| Formula | Space group | System | Theory | Remark | Result | measured |
|---|---|---|---|---|---|---|
| orthorhombic C4H11NO2S | Pmn2_1 | - | HISS | - | calculated minimum direct energy gap 8.883 eV; hole effective mass (harmonic mean over directions) 1.450 m₀ | - |
| triclinic CaAsP2 | P-1 | - | PBEsol | doubtful: it relaxed to a cell whose proportions differ from the given one's by over 8% | calculated minimum direct energy gap 0.698 eV | - |
| orthorhombic ZnGeO3 (zinc metagermanate) | Cmcm | - | N12-SX | doubtful | calculated minimum direct energy gap 4.038 eV | - |
| monoclinic Mo3S4Se2 | Cm | - | HSE12 | - | calculated minimum direct energy gap 2.123 eV | - |
| tetragonal Ag2HfBr5I | I4mm | - | HSE06 | - | calculated minimum direct energy gap 2.891 eV; median photon energy hν for optical transitions 8.019 eV | - |
| tetragonal LaCuOS (lanthanum copper oxysulfide) | P4/nmm | - | GW (G0W0 from HSE06) | - | calculated minimum direct energy gap 3.061 eV | band gap = 3.1 eV (ZrCuSiAs type) |
| orthorhombic CFN | Pmmn | - | GW (G0W0 from r2SCAN) | - | calculated minimum direct energy gap 10.45 eV | - |
| cubic ZnO2 (zinc dioxide) | Pa-3 | uniaxial [111] strain of +1.5% | HSE06 | - | calculated minimum direct energy gap 4.548 eV; E(ε) − E(0) 1.237 meV per atom; uniaxial stress σ (positive in tension) 2.998 GPa | - |
| monoclinic ordered Cd0.5Hg0.5S0.75Se0.25 | Pm | -2.25% biaxial (010) strain at constant perpendicular cell length | r2SCAN | - | calculated minimum direct energy gap 0.496 eV | - |
| rhombohedral In4Ga3P6Sb | R3m | - | r2SCAN | doubtful: the gap is so narrow that the bands may be crossed or inverted | calculated minimum direct energy gap 0.028 eV | - |
| tetragonal ordered CsBa0.5Sr0.5TeF | P4mm | at 3 gigapascals | SCAN0 | - | calculated minimum direct energy gap 2.616 eV | - |
| MgV2O2F8 | C2/m | at 1 GPa | mBEEF | - | calculated minimum direct energy gap 3.600 eV | - |
| orthorhombic Cs2Tl2NiPdSe4 | Pmm2 | - | r2SCAN+rVV10 | - | calculated minimum direct energy gap 0.428 eV | - |
| rhombohedral ordered Na0.25Li0.75AuBr2 | R-3m | -1.2% equibiaxial strain in (0001) | HSE06 | - | calculated minimum direct energy gap 4.000 eV; E(ε) − E(0) 0.654 meV per atom; half-trace of the in-plane stress tensor (compression negative) -0.248 GPa | - |
| monoclinic ordered SnS0.5Se1.5 | Cm | - | r2SCAN+D3(BJ) | - | calculated minimum direct energy gap 2.021 eV | - |
| GaB3N2P2 | - | sheet, uniaxial strain of -1% in the sheet plane, transverse to the shortest primitive vector | PBEsol | - | calculated minimum direct energy gap 2.010 eV | - |